hybrid DFT (HSE06) gives ordered Zn0.5Cd0.5O (space group P4/mmm) ([001] axis strained by +3.6%, remaining dimensions unchanged) (remark: without LO-TO splitting) a highest-frequency Γ mode without LO–TO splitting of 419 cm⁻¹.
DFT (PBEsol) gives ordered LiCdP0.5Sb0.5 (space group R3m) (remark: without LO-TO splitting) a highest-frequency Γ mode without LO–TO splitting of 309 cm⁻¹.
MACE-MPA-0 (machine-learned potential) gives CuYOS (space group R-3m) (remark: without LO-TO splitting) a highest-frequency Γ mode without LO–TO splitting of 384 cm⁻¹.
MACE-MPA-0 (machine-learned potential) gives SrHfSb (space group I4/mmm) (remark: without LO-TO splitting) a highest-frequency Γ mode without LO–TO splitting of 136 cm⁻¹.
EAM (force field) predicts that NiAg4Cu2 (space group I4/mmm) (remark: without LO-TO splitting) has a highest-frequency Γ mode without LO–TO splitting of 228 cm⁻¹.
DFT (PBEsol) gives Al3ZnSc2 (space group Pmm2) (remark: without LO-TO splitting) a highest-frequency Γ mode without LO–TO splitting of 391 cm⁻¹.
PET-OMat-S (machine-learned potential) gives Sr3SeTe2 (space group Immm) (remark: without LO-TO splitting) a highest-frequency Γ mode without LO–TO splitting of 132 cm⁻¹.
DFT (r2SCAN) gives TiNbWAl (space group P4mm) (at 5 GPa) (remark: without LO-TO splitting) a highest-frequency Γ mode without LO–TO splitting of 327 cm⁻¹.
SevenNet-0 (machine-learned potential) predicts that Co4N (space group Pm-3m) (remark: without LO-TO splitting) has a highest-frequency Γ mode without LO–TO splitting of 348 cm⁻¹.
CAM-B3LYP predicts that InScLa2O6 (space group R-3) (fixed La2AlInO6 cell) (remark: without LO-TO splitting) has a highest-frequency Γ mode without LO–TO splitting of 798 cm⁻¹.
DFT (PBEsol) gives Sn2CuAg (space group P4/mmm) (remark: without LO-TO splitting) a highest-frequency Γ mode without LO–TO splitting of 122 cm⁻¹.
hybrid DFT (HSE06) predicts that Ti3Mo3Ge2Si (space group P-62m) (+2% uniaxial strain along [0001]) (remark: without LO-TO splitting) has a highest-frequency Γ mode without LO–TO splitting of 445 cm⁻¹.